DFT results

crystal & symmetry & functional & colour CIELAB (L*) & colour CIELAB (a*) & colour CIELAB (b*) & colour CIELAB (C*) \\
\hline
ScZr2AlN & #123 & DFT (r2SCAN) & 77 & -4 & -5 & 7 \\
La6Rh2In & #12 & DFT (r2SCAN) & 81 & -1 & 4 & 4 \\
Mg2Ti4CN & P-3m1 & DFT (r2SCAN) & 73 & 1 & 4 & 4 \\
LaMgIn2 & #123 & DFT (r2SCAN) & 87 & -2 & 5 & 5 \\